Calculated properties

r2SCAN+rVV10 shifted to the HSE06 gap gives BaCeCuS3 (Cmcm) a refractive index at long wavelengths of 2.26, an electronic permittivity of 5.12, a refractive index at 589 nm of 2.35, a birefringence at long wavelengths of 0.084, a birefringence at 589 nm of 0.102 and an onset of direct absorption at 1 per μm of 3.08 eV. r2SCAN+rVV10 shifted to the HSE06 gap predicts that C8H12S2 (Cmce) has a refractive index at long wavelengths of 1.83, an electronic permittivity of 3.35, a refractive index at 589 nm of 1.87, a birefringence at long wavelengths of 0.260, a birefringence at 589 nm of 0.299 and a Abbe number of 30. r2SCAN shifted to the HSE06 gap gives CaZnOSe (Pnma) a refractive index at long wavelengths of 2.15, an electronic permittivity of 4.64, a refractive index at 589 nm of 2.24, a birefringence at long wavelengths of 0.119, a birefringence at 589 nm of 0.145 and a Abbe number of 18. r2SCAN+rVV10 shifted to the HSE06 gap gives LiNO3·3H2O (Cmcm) a refractive index at long wavelengths of 1.51, an electronic permittivity of 2.28, a refractive index at 589 nm of 1.52, a birefringence at long wavelengths of 0.188, a birefringence at 589 nm of 0.200 and a Abbe number of 50. Measurements on it find a refractive index of 1.49 (single crystal, at 589 nm, middle principal value).